First-principles data

- Fe₂Zn (space group P3̄m1), (202̄1) face: r²SCAN electron work function 3.88 eV